Calculated properties

Task: estimate the DFT-r2SCAN result for Sn2SiS4 (Cm, No. 8) (remark: doubtful: the cells may differ in a second way, such as a distortion that only some of them made, so their differences needn't come from the stated change).
Answer: hole effective mass (harmonic mean over directions) 0.472 m_0

Task: estimate the DFT-PBEsol result for SrBaNa2B2O6 (Cm, No. 8) (remark: doubtful).
Answer: hole effective mass (harmonic mean over directions) 2.272 m_0

Task: estimate the DFT-PBEsol result for Mg3ZnS3Te (Pmm2).
Answer: hole effective mass (harmonic mean over directions) 0.589 m_0

Q: What does r2SCAN+rVV10 give for BaBi2O6 (P-31m) (remark: doubtful)?
A: The hole effective mass (harmonic mean over directions) is 3.390 m_0.

Q: What does rVV10 give for a freestanding sheet of Li2TeI6 (R-3, No. 148) (1L)?
A: The hole effective mass (harmonic mean over directions) is 0.603 m_0.

Task: estimate the r2SCAN+D4 result for In4S2Se3Te (Pm, No. 6) (remark: doubtful: the gap is so narrow that the bands may be inverted).
Answer: hole effective mass (harmonic mean over directions) 0.481 m_0

Q: What does EV93 give for SnSiO4 (P63mc) (remark: doubtful)?
A: The hole effective mass (harmonic mean over directions) is 2.974 m_0.

Q: What does r2SCAN+D3(BJ)-ATM give for KAg2VO4 (I-42m)?
A: The hole effective mass (harmonic mean over directions) is 1.055 m_0.

Q: What does vdW-DF2 give for ferroelectric cesium dihydrogen arsenate (remark: doubtful)?
A: The hole effective mass (harmonic mean over directions) is 6.830 m_0.

Q: What does DFT-PBEsol give for AlScGa4Y2N8 (Amm2, No. 38)?
A: The hole effective mass (harmonic mean over directions) is 2.099 m_0, the median of the optical transition energies is 5.788 eV and the alloy formation enthalpy from the Pmm2 parent compounds YGa2AlN4 and YGa2ScN4 is 4.978 meV atom⁻¹.

Q: What does DFT (LDA) give for a freestanding sheet of MoWS3Se (C2/m, No. 12) (1L) (remark: doubtful)?
A: The hole effective mass (harmonic mean over directions) is 2.986 m_0.

Q: What does r2SCAN+SOC give for HfCrRuAl (F-43m) (remark: doubtful: the gap is so narrow that the bands may be inverted)?
A: The hole effective mass (harmonic mean over directions) is 0.135 m_0.

Task: estimate the DFT-r2SCAN result for lanthanum yttrium oxide (La7YO12) (Pm, No. 6).
Answer: hole effective mass (harmonic mean over directions) 3.335 m_0 and alloy formation enthalpy from the Pnma parent compounds Y2O3 and La2O3 23.32 meV atom⁻¹

Task: estimate the DFT-PBEsol result for Fr3KBr3Cl (Amm2) (remark: doubtful).
Answer: hole effective mass (harmonic mean over directions) 1.178 m_0

Task: estimate the DFT-PBEsol result for GaCdAsS (R3m, No. 160).
Answer: hole effective mass (harmonic mean over directions) 0.095 m_0, GH 29.49 GPa, polycrystalline Young's modulus (Hill) 76.83 GPa, C11 108.7 GPa and C12 42.39 GPa

Task: estimate the DFT-r2SCAN result for InTlSrBaI6 (R3, No. 146).
Answer: hole effective mass (harmonic mean over directions) 1.209 m_0, GH 3.21 GPa, polycrystalline Young's modulus (Hill) 8.96 GPa, C11 19.03 GPa, C12 14.01 GPa and C13 12.27 GPa